DFT results

r2SCAN+rVV10 predicts that a 2-atom W cluster on a free monolayer of MoS2, with one top S in 16 missing (unreacted with the surface) (remark: this method missed its lab check; only one of the forms has an atom in the vacancy; rests on an intact structure that is metastable against reacting with the surface; the flat form isn't level) has an energy of the heaped or upright form less the flat-lying form of 3.60 eV.

r2SCAN+rVV10 predicts that Pt 5-atom cluster supported on TiN(111) with a complete O layer occupying the next layer of N sites (adsorption only, no surface reaction) (remark: this method missed its lab check; rests on an intact structure that is metastable against reacting with the surface; an idealized termination; the flat form isn't level) has an energy of the heaped or upright form less the flat-lying form of -1.57 eV.